Calculated properties

## Hf3Co2Ir (space group P4/mmm, no. 123), 193Ir nuclear gamma resonance (NGR) spectrum
r2SCAN results
isomer shift (IS) at the Ir site relative to Ir metal: 1.52 mm/s

## NbMn4Ir (space group F-43m), 193Ir Mössbauer spectrum
r2SCAN results
isomer shift (IS) at the Ir site relative to Ir metal: 0.18 mm/s

## NiIr2Zn3 (space group Cmmm, no. 65), 193Ir nuclear gamma resonance (NGR) spectrum
r2SCAN results
isomer shift (IS) at the Ir site relative to Ir metal: -1.06 mm/s

## Mg3HfIr4 (space group P4/mmm), 193Ir Mössbauer spectrum
r2SCAN results
isomer shift (IS) at the Ir site relative to Ir metal: 0.14 mm/s

## ScMgIr2Ga2 (space group P-3m1, no. 164), 193Ir nuclear gamma resonance (NGR) spectrum
r2SCAN results
isomer shift (IS) at the Ir site relative to Ir metal: 0.41 mm/s

## HfIr2Si2 (space group I4/mmm, no. 139), 193Ir nuclear gamma resonance (NGR) spectrum
r2SCAN results
isomer shift (IS) at the Ir site relative to Ir metal: -0.13 mm/s

## Sc4Ir2Cu (space group R-3m, no. 166), 193Ir nuclear gamma resonance (NGR) spectrum
r2SCAN results
isomer shift (IS) at the Ir site relative to Ir metal: 2.58 mm/s

## Co2Ni5Ir (space group Immm, no. 71), 193Ir nuclear gamma resonance (NGR) spectrum
r2SCAN results
isomer shift (IS) at the Ir site relative to Ir metal: 0.67 mm/s

## Rh7IrPt4 (space group P-3m1, no. 164), 193Ir nuclear gamma resonance (NGR) spectrum
r2SCAN results
isomer shift (IS) at the Ir site relative to Ir metal: 0.44 mm/s

## Sc2IrIn (space group P4/mmm, no. 123), 193Ir nuclear gamma resonance (NGR) spectrum
r2SCAN results
isomer shift (IS) at the Ir site relative to Ir metal: 1.42 mm/s

## La4IrZn (space group F-43m, no. 216), 193Ir nuclear gamma resonance (NGR) spectrum
r2SCAN results
isomer shift (IS) at the Ir site relative to Ir metal: 2.86 mm/s

## FeRhIrGa (space group F-43m), 193Ir Mössbauer spectrum
r2SCAN results
isomer shift (IS) at the Ir site relative to Ir metal: -0.49 mm/s
quadrupolar splitting for Ir: 0.00 mm/s